Calculated properties

| crystal | symmetry | system | method | remark | result |
|---|---|---|---|---|---|
| CoPd2IrGe8 | C2 | at 6 GPa | LAK | - | density of states within about 0.4 eV of the Fermi energy 0.256 states/eV per atom |
| AgGaTe2 | I-42d | +1.5% biaxial strain in the (001) plane | PBEsol | doubtful: the gap is so narrow that the bands may be inverted | hole effective mass (harmonic mean over directions) 0.070 mₑ |
| C6H4BCl3N2Te | C2/m | - | rVV10 | - | volume per atom 14.5 Å³ per atom |
| Li4Hf2Se5S | Pm | - | PBEsol | - | E_f -1.34 eV/atom |
| WV2Se4Te2 | P3m1 | no spin | LDA | doubtful: it includes the strain energy of another functional's geometry | energy relative to the ferromagnetically initialized configuration 5.29 meV per V atom |
| BaMn2PSb | I4mm | spins alternating (110) planes | MVS | - | calculated bandgap 0.00 eV |
| SiBr4 | C2/c | at 8 GPa | revTPSS | - | hole effective mass (harmonic mean over directions) 1.214 mₑ |
| CdHgZn2S4 | I-42m | - | BLYP | - | calculated bandgap 0.95 eV |
| HfTi2P4 | Immm | - | PBEsol | - | frequency of the lowest Γ-point optical mode (negative values denote imaginary frequencies) 77.73 cm^-1 |
| C4Br4S3 | P-1 | -1.5% biaxial strain in the (010) plane | HSE06+D3 | - | volume per atom 24.6 Å³ per atom |
| In5GaAs3Sb3 | Pmm2 | - | PET-OMat-S (machine-learned potential) | - | compression modulus 43 GPa |
| Pd5Hf | Cmmm | - | r2SCAN | - | density ρ 12.64 g/cm^3; average nearest-neighbor distance ⟨d_NN⟩ 2.773 Å; unit-cell parameter a 3.994 Å; lattice parameter b 11.71 Å; unit cell dimension c 3.992 Å; mean distance between the hafnium site and the 12 closest atoms 2.792 Å |